DFT-PBE gives Ti2CN(1 1 0) [P4/mmm, No. 123] (8.6 Å slab) a work function of 3.50 eV. PBE+D2 predicts that a 2D form of Ge3H (outermost H replaced by Br) has a calculated band gap of 0.24 eV. DFT-r2SCAN gives V substituting for W in ZrW2 [Fd-3m] (1 in 16) a lattice constant a of 7.618 Å, a mean distance from the doped site to its 6 nearest neighbours of 2.669 Å and a change in volume per atom of -0.690 %. DFT-r2SCAN predicts that La2Ni2I(11-20) [P-6m2, No. 187] (6.1 Å slab) (remark: doubtful: it includes the strain energy of another functional's geometry) has a surface energy of 0.94 J/m2. DFT-PBE predicts that Al_Si (site 2 of 2) in coesite (SiO2) [C2/c, No. 15] (1/8 substitution) has a lattice constant a of 7.378 Å, a lattice constant b of 12.75 Å, a lattice constant c of 7.380 Å, a mean distance from the doped site to its 4 nearest neighbours of 1.749 Å and a change in volume per atom of 4.273 %. DFT (LDA) gives the (11-20) surface of Li4NCl [R-3m] (7.2 Å film) a calculated band gap of 1.45 eV. DFT-PBE predicts that Ru substituting for Co (next to 6 Co, 1 Ge and 6 Si) in Co4GeSi3 [R3] (1 in 16) (remark: doubtful: it includes the strain energy of another functional's geometry) has a substitution energy of 0.14 eV. PBE+D3(BJ) gives NbSe2 [R-3m] an energy of formation of -0.83 eV/atom.